DFT results

compound; symmetry; case; theory; remark; result
cubic potassium antimonide; Fm-3m; (110) facet, film thickness 8.7 Å; optB88-vdW; doubtful: it includes the strain energy of another functional's geometry; surface energy σ 0.46 J/m2
germanium disulfide; P42/nmc; free-standing 2D crystal, 1 layer thick; DFT (LDA); -; conduction band minimum below the vacuum level 3.84 eV
Al5P4As; I-4; (100) facet, film thickness 8.8 Å; DFT-HSE06; -; computed min. direct gap 1.510 eV
In2AlP3; P3m1; (11-20) surface, 4.1 Å film; DFT-PBE; -; surface energy σ 0.52 J/m2
LaBi2FeO6; R3; neutral O vacancy (4-fold site), simulation box of 30 atoms; WC; -; "cell spin magnetic moment 13 Bohr magnetons; largest local spin magnetic moment μ_spin 3.797 Bohr magnetons"
NiFe; -; (101) surface slab, ~10 Å thick ({111} of the parent cubic lattice), outermost Fe replaced by Al; DFT-r2SCAN; -; computed energy gap 0.00 eV
iron selenide; -; substitutional As on the Se site in a sheet, 5.56% As doping; DFT-r2SCAN; doubtful; WF 4.54 eV
BAlP2; R3m; (11-20) facet, film thickness 3.5 Å; DFT-PBE; doubtful: it includes the strain energy of another functional's geometry; surface energy σ 0.52 J/m2